compound; case; method; remark; momentum-transfer cross section at 100 eV [Å²]; momentum-transfer cross section at 300 eV [Å²]; momentum-transfer cross section at 1000 eV [Å²]; momentum-transfer cross section at 3000 eV [Å²]
pair of neutral Be and Ir atoms in vacuum; CM-frame energies, classical scattering off the repulsive wall of the lowest electronic state found; scalar-relativistic PBE0; not checked against measurements; 2.34; 1.34; 0.636; 0.282
pair of neutral V and Os atoms in vacuum; CM-frame energies, classical scattering off the repulsive wall of the lowest electronic state found; scalar-relativistic LDA; not checked against measurements; 3.81; 2.58; 1.52; 0.828
pair of neutral Ga and Br atoms in vacuum; CM-frame energies, classical scattering off the repulsive wall of the lowest electronic state found; scalar-relativistic Hartree-Fock; not checked against measurements; 3.98; 2.44; 1.37; 0.710
pair of neutral Ge and Tl atoms in vacuum; CM-frame energies, classical scattering off the repulsive wall of the lowest electronic state found; scalar-relativistic r2SCAN; not checked against measurements; 4.87; 3.19; 1.81; 0.998